Simulation summary

[r2SCAN] amorphous Ga2O3, O atom (bonded to 3 Ga at 1.85 to 2.05 Å), defect-free, quenched sample 8 (remark: such values missed their lab check; a learned potential made the glass): quadrupole coupling C_Q of ¹⁷O = 6.12 MHz, field-gradient asymmetry η = 0.69
[HSE06 on r2SCAN geometries] indium gallium oxide (amorphous, 2 In per 1 Ga), O atom (bonded to 1 In and 3 Ga at 1.87 to 2.44 Å), defect-free, quenched sample 7 (remark: such values missed their lab check; a learned potential made the glass): quadrupole coupling C_Q of ¹⁷O = 2.45 MHz
[HSE06 on r2SCAN geometries] amorphous multicomponent oxide with In, Ga and Zn cations in a mole ratio of 1:4:1, O atom (bonded to 1 In, 2 Ga and 1 Zn; to 1 In, 1 Ga and 1 Zn without the defect; 2.57 Å from the defect) at interstitial H (charge -1; as H on metal; nearest metals Ga at 1.8 Å, In at 1.9 Å, Ga at 2.2 Å, Ga at 3.2 Å and Ga at 3.3 Å) (remark: such values missed their lab check; a learned potential made the glass; usually not the lowest form at this charge; includes a lasting rearrangement of the glass): quadrupole coupling C_Q of ¹⁷O = -3.02 MHz
[r2SCAN] gallium zinc oxide (amorphous, 5 Ga per 1 Zn), O atom (bonded to 3 Ga at 1.82 to 1.99 Å), defect-free, quenched sample 4 (remark: such values missed their lab check; a learned potential made the glass): quadrupole coupling C_Q of ¹⁷O = 4.88 MHz, field-gradient asymmetry η = 0.47
[r2SCAN] amorphous multicomponent oxide with In, Ga and Zn cations in a mole ratio of 2:3:1, O atom (bonded to 1 In, 1 Ga and 1 Zn; 3.05 Å from the defect) at an O vacancy with one H 6.0 Å away (charge -1; as H on metal; the missing O was bonded to 1 In and 2 Ga; the metals nearest to the vacant site are In at 2.0 Å, Zn at 2.3 Å, Ga at 2.5 Å, Ga at 3.0 Å and In at 3.1 Å) (remark: such values missed their lab check; a learned potential made the glass; it may ionize in a larger cell; metals trap two of the electrons, and in HSE06 such forms are almost never as stable as charge +1): quadrupole coupling C_Q of ¹⁷O = 4.22 MHz, field-gradient asymmetry η = 0.37
[r2SCAN] indium gallium oxide (amorphous, 1 In per 5 Ga), O atom (bonded to 4 Ga at 1.90 to 2.13 Å), defect-free, quenched sample 5 (remark: such values missed their lab check; a learned potential made the glass): quadrupole coupling C_Q of ¹⁷O = -2.80 MHz, field-gradient asymmetry η = 0.72
[HSE06 on r2SCAN geometries] amorphous In-Ga oxide (In:Ga = 3:1), O atom (neighbours Ga at 1.86 Å (which has 5 O), In at 2.19 Å (6 O), In at 2.23 Å (4 O), In at 2.24 Å (6 O); 3.26 Å from the defect) at an O vacancy holding one H (charge -1; as H on metal; the missing O was bonded to 4 In; nearest metals In at 2.0 Å, In at 2.3 Å, In at 2.3 Å, In at 2.3 Å and In at 3.6 Å) (remark: such values missed their lab check; a learned potential made the glass; it may ionize in a larger cell; metals trap two of the electrons, and in HSE06 such forms are almost never as stable as charge +1; the sign means little, as η is near 1): quadrupole coupling C_Q of ¹⁷O = 2.78 MHz, field-gradient asymmetry η = 0.96
[LAK on r2SCAN geometries] amorphous InGaZnO4 quenched at 3 K/ps, O atom (bonded to 1 In, 1 Ga and 1 Zn; 3.51 Å from the defect) at an O vacancy (charge 0; the missing O was bonded to 1 In, 1 Ga and 1 Zn; nearest metals Zn at 1.5 Å, In at 1.6 Å, Ga at 2.6 Å, Ga at 3.3 Å and In at 3.7 Å) (remark: such values missed their lab check; a learned potential made the glass; the sign means little, as η is near 1): quadrupole coupling C_Q of ¹⁷O = 3.47 MHz